First-principles data

triclinic Hf3 O12 Sc4 (space group P1̄, no. 2), point defect Pd(Sc)
functional: the study of a defect (r2SCAN, against HSE06's band edges)
defect formation energy E_f (EF at midgap, most favorable chemical potentials): 1.09 eV

tetragonal As1 Nb1 O5 (space group P4/n, no. 85)
functional: r2SCAN+rVV10
formation enthalpy: -2.16 eV atom⁻¹

orthorhombic Pd1 Ta2 (space group Fmmm, no. 69)
functional: r2SCAN+rVV10
E_surf for the lowest-energy termination of the most easily formed face: 1.91 J/m²
work function Φ for the most stable facet and termination: 4.17 eV

rhombohedral Gd1 O2 Sc1 (space group R3̄m, no. 166), (011̄2) slab
functional: band alignment (HSE06, as a correction to r2SCAN)
ΔEc relative to InP (HSE06): 2.18 eV
hole barrier height Φh from InP (HSE06): -2.94 eV
minimum carrier injection barrier from InP at the lowest-energy surface in HSE06: -2.94 eV

SmMgAu (space group P-62m), (11-21) surface
functional: the study of adsorption in HSE06 (starting from r2SCAN's structures)
remark: on one of two sides that nearly tie
adsorption energy E_ads of CO calculated with the HSE06 hybrid functional: -1.23 eV
atomic hydrogen adsorption energy minus CO adsorption energy with the HSE06 hybrid functional: 0.28 eV

tetragonal Pd7 Sb16 Sm8 Tl1 (space group I4̄m2, no. 119)
functional: PBEsol
remark: 4f moments left out
magnetization M: 0.00 μB per atom

monoclinic Cd8 Sb15 Se1 Si8 (space group C2, no. 5)
functional: HSEsol
V/N: 29.2 Å³ per atom

enargite-type copper selenophosphate, (0 1 0) slab
functional: r2SCAN
E_surf: 0.23 J/m²

cubic In1 Rh1 Sc2 (space group Fm3̄m, no. 225), (1 1 0) slab
functional: r2SCAN
E_surf: 1.09 J/m²

orthorhombic Co5 Ga3 (space group Cmmm, no. 65)
functional: r2SCAN
calculated energy band gap: 0.00 eV

monoclinic In2 Se5 (space group C2/m, no. 12)
functional: DD-r2SCANH with spin-orbit coupling
calculated energy band gap: 1.61 eV

tetragonal B2 Re1 Ti2 (space group P4/mbm, no. 127), (2 0 1) slab
functional: r2SCAN
workfunction: 4.51 eV